Calculated properties

| Compound | System | Method | Remark | Result |
|---|---|---|---|---|
| 4H-silicon carbide | oxygen in an interstitial position paired with oxygen in an interstitial position, 4H polytype, charge 0, on the C site with 4 Si at 1.88 to 1.90 Å, atom: O with 1 C at 1.40 Å and 1 Si at 1.74 Å, part of the defect | r2SCAN ΔSCF | such values missed their lab check | O 1s core-level binding energy shift relative to substitutional O on the C site in charge state +2 -2.63 eV; O 1s initial-state CLS vs. O_C (q = +2) -3.41 eV; core-hole screening contribution to the O 1s binding-energy shift with respect to substitutional O_C with charge +2 0.78 eV |
| amorphous In-Ga-Zn-O (In:Ga:Zn = 4:2:3) | O atom (neighbours Ga at 1.92 Å (which has 3 O), Ga at 1.92 Å (4 O), Zn at 1.99 Å (4 O), In at 2.36 Å (6 O); 2.85 Å from the defect) at an O vacancy holding one H (charge -1; as H on metal; the missing O was bonded to 1 In, 1 Ga and 2 Zn; nearest metals Ga at 1.7 Å, Zn at 2.1 Å, In at 2.5 Å, Zn at 2.9 Å and Zn at 3.5 Å) | LAK ΔSCF on r2SCAN geometries | not checked against measurements; a learned potential made the glass; it may ionize in a larger cell; metals trap two of the electrons, and in HSE06 such forms are almost never as stable as charge +1; without the cell's charged background, about 0.2 eV higher per unit of positive charge | EB(O 1s) − ⟨EB(O 1s, defect-free film)⟩ 0.60 eV |